First-principles data

When a lithium–magnesium defect pair (Li_Al–Mg_Al) in wurtzite aluminum nitride (charge -1, spin 1, about Cs symmetry, nucleus: N with 2 Al at 1.85 Å, 1 Mg at 2.02 Å and 1 Li at 2.15 Å, with the most spin) is calculated with hybrid DFT (HSE06), the p-orbital spin population in the atom's PAW sphere is 0.502 electrons.
We ran hybrid DFT (HSE06) on a fluorine–silicon defect pair (F_O–Si_Hf) in ordered Hf0.5Zr0.5O2 (space group Pc) (polar orthorhombic phase, Hf and Zr in alternate (001) planes, charge 0, spin 1/2, on the O site with 2 Hf and 1 Zr at a mean 2.11 Å, about C1 symmetry, nucleus: O with 1 Hf at 2.09 Å and 2 Zr at 2.09 to 2.17 Å, 2.53 Å from the atom with the most spin) (remark: this charge is never the stable one) and found that its p-orbital spin population in the atom's PAW sphere is 0.019 electrons.
We ran hybrid DFT (HSE06) on a lanthanum–lithium defect pair (La_Hf–Li_i) in monoclinic hafnium oxide (space group P21/c) (charge +2, spin 1, about C1 symmetry, nucleus: O with 3 Hf at 2.11 to 2.26 Å, 1 O at 2.22 Å and 1 Li at 2.26 Å, 2.22 Å from the atom with the most spin) and found that its p-orbital spin population in the atom's PAW sphere is 0.356 electrons.
We ran hybrid DFT (HSE06) on Fe on Ga's site next to S on O's site in beta-Ga2O3 (space group C2/m) (charge +2, spin 5/2, on the O site with 3 Ga at a mean 1.91 Å and the Ga site with 6 O at a mean 2.00 Å, about C1 symmetry, nucleus: O with 3 Ga at 1.88 to 2.13 Å and 1 Fe at 2.02 Å, 2.02 Å from the atom with the most spin) and found that its p-orbital spin population in the atom's PAW sphere is 0.078 electrons.
We ran hybrid DFT (HSE06) on a magnesium–nitrogen defect pair (Mg_Al–N_O) in alpha-alumina (charge +3, spin 1/2, about C1 symmetry, nucleus: O with 1 N at 1.35 Å and 3 Al at 1.97 to 2.15 Å, 1.35 Å from the atom with the most spin) and found that its p-orbital spin population in the atom's PAW sphere is 0.071 electrons.